First-principles data

We ran DD-PBE0 on hydrogen interstitial (H_i) in a-InGaZnO4 quenched at a rate of 3 K/ps (Fermi energy at EC, chemical potential set by ½H2) (remark: a learned potential made the glass; the activation energy is too high, to judge by measurements) and found that its standard deviation over samples of the lowest formation energy plus long-range migration barrier (charge +1) is 0.10 eV.